Computed values

compound & space group & case & theory & remark & result \\
\hline
Pb2ZrNbO6 & R3m & - & PBEsol & - & electronic density of states near the Fermi level (within about 0.2 eV) 0.377 states/eV per atom; ΔE relative to Fm-3m -5.15 meV atom⁻¹ \\
V3FeSi4 & R3 & - & PBE & - & electronic density of states near the Fermi level (within about 0.2 eV) 0.715 states/eV per atom \\
TaTiRu3Co3 & P4mm & - & SCAN & - & electronic density of states near the Fermi level (within about 0.2 eV) 1.098 states/eV per atom \\
ZrTaNb2N4 & R-3m & - & LDA & - & electronic density of states near the Fermi level (within about 0.2 eV) 0.394 states/eV per atom \\
TaNbV2N4 & Pmm2 & +1% biaxial strain in the (001) plane & PBEsol & doubtful & electronic density of states near the Fermi level (within about 0.2 eV) 0.115 states/eV per atom \\
VMnN & I4_1md & +4.5% uniaxial strain along [100], other dimensions held & PBE & doubtful & electronic density of states near the Fermi level (within about 0.2 eV) 0.554 states/eV per atom; spin polarization near EF -37.02 %; largest single-site spin moment (m_max) 1.976 Bohr magnetons; E_strain 20.66 meV atom⁻¹; uniaxial stress (tension positive) 13.31 GPa \\
LiNiAl2 & Fm-3m & - & WC & - & electronic density of states near the Fermi level (within about 0.2 eV) 0.247 states/eV per atom; average vF 9.325 10⁵ m/s \\
CdCuO2 & R3m & -0.5% uniaxial strain along [0001] & PBE & - & electronic density of states near the Fermi level (within about 0.2 eV) 0.787 states/eV per atom; average vF 1.803 10⁵ m/s; largest single-site spin moment (m_max) 0.356 Bohr magnetons; E_strain 0.085 meV atom⁻¹ \\
TaMoSe3Te & - & nanosheet, +2% biaxial strain in its plane & WC & - & electronic density of states near the Fermi level (within about 0.2 eV) 0.527 states/eV per atom \\
NiAg & P-6m2 & - & PBEsol & doubtful & electronic density of states near the Fermi level (within about 0.2 eV) 0.994 states/eV per atom; spin polarization near EF -47.92 % \\
K2TaNbSe6 & P4/mmm & - & r²SCAN+rVV10 & - & electronic density of states near the Fermi level (within about 0.2 eV) 0.355 states/eV per atom \\
ZrTi2Si2Ge & Cmmm & +0.75% uniaxial strain along [100] & rSCAN & - & electronic density of states near the Fermi level (within about 0.2 eV) 0.497 states/eV per atom; E_strain 0.460 meV atom⁻¹; uniaxial stress (tension positive) 1.180 GPa \\